Computed values

Task: estimate the HSE12s result for a neutral arsenic self-interstitial in AlIn₂PAs₂ (space group P1) (supercell size: 24 atoms) (remark: doubtful).
Answer: net μ_spin per cell 0.000 μ_B and maximum atom-resolved spin moment 0.000 μ_B

Task: estimate the hybrid DFT (HSE06) result for the (0 0 1) facet of KInSe (potassium indium selenide) (space group Cmcm) (13.0 Å slab) (remark: doubtful: it includes the strain energy of another functional's geometry).
Answer: surface energy 0.44 J m⁻²

Q: What does DFT (r2SCAN) give for Pt3Te2Se (space group R32)?
A: The enthalpy of formation is -0.15 eV per atom.

Task: estimate the PET-MAD-S 1.6 (machine-learned potential) result for CsAc₂F₇ (cesium actinium fluoride) (space group Cmmm) (remark: without LO-TO splitting).
Answer: highest Γ-point phonon frequency 438 1/cm

Q: What does DFT (LDA) give for Ta₂BP (space group P6₃/mmc)?
A: The DOS within ~0.4 eV of E_F is 0.236 states/eV per atom.

Q: What does DFT (PBEsol) give for Bi substituting for Ge (9-fold site) in Ca5Ge3H (space group Fmmm) (1 in 12)?
A: The substitution energy is -0.33 eV.

Task: estimate the DFT (LDA) result for a (1 1 0)-oriented intermetallic HfZrRuCo surface (space group F4̄3m) (9.0 Å slab).
Answer: magnetic moment 0.00 μB/atom

Q: What does hybrid DFT (HSE06) give for a neutral bromine-site vacancy in MnTl₂Cl₂Br₄ (space group I4/mmm) (supercell size: 36 atoms) (remark: doubtful)?
A: The theoretical largest gap near E_F is 0.982 eV.

Q: What does DFT (r2SCAN) give for Ca₂PtGe₂ (calcium platinum germanide) (space group C2/m)?
A: The DOS within ~0.4 eV of E_F is 0.388 states/eV per atom.

Task: estimate the DFT (r2SCAN) result for a (101̄0)-oriented intermetallic Ni₂CuIn₂ surface (space group P3̄m1) (14.3 Å slab).
Answer: surface energy 1.58 J m⁻²

Q: What does r²SCAN+rVV10 give for manganese-site silver (next to 6 Al and 6 Mn) in rhombohedral Al₈Mn₅ (1 out of 10) (remark: doubtful: it includes the strain energy of another functional's geometry)?
A: The substitution energy is 0.77 eV.

Task: estimate the DD-r²SCANH result for cadmium-site manganese (site 1 of 5) in HgCd₅S₃Se₃ (space group P3m1) (1 out of 15).
Answer: theoretical largest gap near E_F 1.370 eV, theoretical E_LUMO − E_HOMO 1.370 eV, net μ_spin per cell 5 μ_B and maximum atom-resolved spin moment 4.503 μ_B

Q: What does PBEsol+D3 give for a (0 1 0)-oriented Lu₂Si₂O₇ surface (space group P2₁/c) (15.9 Å slab)?
A: The electron affinity is 2.51 eV.

Task: estimate the DFT (LDA) result for Al substituting for Pt in orthorhombic PtSi (space group Pnma) (1 in 16) (remark: doubtful).
Answer: DOS within ~0.4 eV of E_F 0.270 states/eV per atom

Q: What does DFT (PBEsol) give for half-Heusler CoNbGe?
A: The compression modulus is 199 GPa.

Q: What does AM05 give for a neutral Se-on-S antisite (site 1 of 2) in Cd2Zn2S3Se (space group Amm2) (32-atom cell, from the pure elements) (remark: doubtful: it includes the strain energy of another functional's geometry)?
A: The defect formation enthalpy ΔH_f is 0.08 eV.